Computed values

| Crystal | System | Functional | Remark | Bader atomic charge q(Al) in the electronic ground state [e] | q_Bader(Al) with the core hole (hole charge included) [e] | Full span of initial-state Al 2p3/2 XPS shifts within the set of like atoms (highest − lowest) [eV] |
|---|---|---|---|---|---|---|
| bare α-Al2O3(0001) | surface Al atom (bonded to 3 O, and to N of the adsorbate; 0.3 Å above the adsorbate-free surface's top heavy atom; one of 2 alike) beside reacted Ta(NMe2)5 (split into C8H24N4Ta (on Al and O) and C2H6N (on Al)), coverage 0.73 per nm² | r²SCAN on r²SCAN+rVV10 geometries | other products may be lower | 2.46 | 2.93 | 0.43 |